Cs₃Bi (Fm3̄m, cubic), pressurized to 2 GPa
functional: r2SCAN+SOC
shear modulus (Hill average): 6.70 GPa
Young's modulus (Hill average): 17.95 GPa
elastic constant C11: 20.84 GPa
elastic constant C12: 17.56 GPa
elastic constant C44: 15.35 GPa

Sr₂HfSnO₆ (C2/m, monoclinic)
functional: SevenNet-0+D3(BJ) (machine-learned potential)
shear modulus (Hill average): 70.89 GPa
Young's modulus (Hill average): 184.3 GPa
Poisson's ratio (Hill average): 0.300
longitudinal speed of sound in a polycrystal: 5.975 km/s
transverse speed of sound in a polycrystal: 3.195 km/s
elastic Debye temperature: 445.2 K